DFT results

amorphous In-Zn oxide (In:Zn = 1:3), metal with a share of the trapped electrons at an O vacancy (charge 0) / LAK on r2SCAN geometries (remark: such values missed their lab check, which had only other elements; a learned potential made the glass; most sites may ionize in a larger cell; some sites include a lasting rearrangement of the glass) / ¹¹⁵In C_Q magnitude (mean of 23 In sites): 216 MHz / ¹¹⁵In nuclear quadrupole coupling constant C_Q (absolute value, minimum over 23 indium sites): 117 MHz / ¹¹⁵In nuclear quadrupole coupling constant C_Q (absolute value, maximum over 23 indium sites): 298 MHz / variability (1 SD) in the magnitude of the ¹¹⁵In QCC (C_Q) across 23 In-occupied sites: 53 MHz / mean magnitude of the ¹¹⁵In quadrupolar coupling constant C_Q over the 3 sites coordinated by 3 O: 275 MHz / mean magnitude of the ¹¹⁵In quadrupolar coupling constant C_Q over the 15 sites coordinated by 4 O: 203 MHz
TaBr5·(CH3)3CNH2 adduct preceding gas-phase protolysis to Ta((CH3)3CNH)Br4 and HBr, spin-zero state / PBE0-D3(BJ)//ωB97X-D3(BJ) (remark: not checked against measurements) / H − H(separated reactants) at 298 K: -118.9 kJ/mol